Computed values

## the gas-phase dissociative ionization e⁻ + Ru(CO)(PH3) → Ru(CO) + PH3⁺ + 2 e⁻
ωB97M-V//ωB97X-D3(BJ) results
remark: not checked against measurements; a ground state's spin is unsure
E_th (thermochemical, 0 K): 11.07 eV

## the gas-phase ion-pair formation e⁻ + IrCl(PF3) → IrCl⁺ + PF3⁻ + e⁻
PBE0-D3(BJ)//ωB97X-D3(BJ) results
remark: not checked against measurements
E_th (thermochemical, 0 K): 11.72 eV

## dissociative electron capture by gaseous ZrI2 to give ZrI + I⁻
ωB97M-V//ωB97X-D3(BJ) results
remark: not checked against measurements; a ground state's spin is unsure
E_th (thermochemical, 0 K): 0.87 eV

## gas-phase dissociative electron attachment e⁻ + BHMeCl → BMeCl⁻ + H
B2GP-PLYP-D3(BJ)//ωB97X-D3(BJ) results
remark: not checked against measurements
E_th (thermochemical, 0 K): 3.85 eV